When dicesium telluride (Cs2Te) (Pnma) is calculated with r2SCAN+rVV10 shifted to the HSE06 gap, the calculated absorption onset energy minus bandgap is 0.35 eV, the E_onset (direct absorption, α = 10/μm) is 3.46 eV, the α_dir(589 nm) is 0.00 per μm and the ideal solar conversion efficiency of a 0.5 micron thick PV cell without phonon-assisted absorption is 5.7 %. When LaPd2GeSi (I4mm) is calculated with r²SCAN (remark: metallic, and in good metals electrons carry most of the heat), the bulk/shear modulus ratio is 2.35, the longitudinal sound velocity vL is 4.87 km/s, the shear sound velocity is 2.54 km/s, the average sound velocity is 2.84 km/s, the θD is 317 K and the minimum lattice thermal conductivity κ_min is 0.78 W/(m·K). When K2Nb3O5Cl7 (C2/c) is calculated with HSE, the calculated Eg^dir is 3.69 eV and the calculated band gap in the presence of spin-orbit coupling is 3.67 eV. We ran r2SCAN+rVV10 on Tl2CaCeS4 (P2/m) and found that its calculated Eg is 0.48 eV.